formula, symmetry, system, method, remark, result
CsCl-type potassium hydride, #221, +1.2% biaxial strain in the (001) plane, optPBE-vdW, -, "calculated direct gap E_g,dir 3.824 eV"
cubic Sr₃SbBr₃, #221, -, r²SCAN, without LO-TO splitting, highest Γ-point phonon frequency 162 cm^-1